DFT results

formula, case, theory, remark, μ(Mo solute) [Bohr magnetons]
Mo_Ni substitutional defect at the (101) twin boundary of MnP-type NiSi, solute coverage 0.99 atoms/nm², GGA-PBEsol, a lower structure may exist; the functionals differ on the solute's moment, 0.00